Calculated properties

When GeSiO4 in I-4 (+1.2% biaxial strain in the (110) plane) is calculated with DFT-PBEsol (remark: doubtful), the hole effective mass (harmonic mean over directions) is 4.922 m0. We ran rev-vdW-DF2 on F6Pb2Zn in No. 71 (remark: doubtful) and found that its hole effective mass (harmonic mean over directions) is 2.886 m0.